Simulation summary

Compound & Space group & Theory & Remark & Result \\
\hline
L21 InAu2Er & - & r²SCAN, from the optical spectrum & - & ωp,intra 6.61 eV \\
Ta2TeSe2 & P21/m & r²SCAN+rVV10, from the Fermi surface & - & average plasma frequency ωp 1.64 eV \\
AsSeS & P21/c & r²SCAN+D4 & - & K0 15 GPa \\
PtTaSi & Pnma & r²SCAN, intrinsic part, bands filled at 300 K & - & r²SCAN intrinsic SHC for a spin current polarized along its flow direction 140 ħ/e S/cm; spin Hall conductivity (r2SCAN) 121 ħ/e S/cm \\
CeIrGe3 & I4mm & r2SCAN & - & V/N 20 Å^3/atom \\
beta-diniobium nitride & - & r²SCAN, for the best-conducting or the mean polarisation & above a zero of ε1 at 0.79 eV that is too damped to count & energy of the lowest-lying plasmon mode for the most conducting or the mean polarization 14.42 eV \\
InV3O8 & P1 & r²SCAN+U & - & ΔHf -2.2 eV atom⁻¹ \\
CoCrSi & Pnma & r²SCAN, at 300 K with vibrations & - & r2SCAN volume at 300 K including vibrational effects 12.09 Å^3/atom \\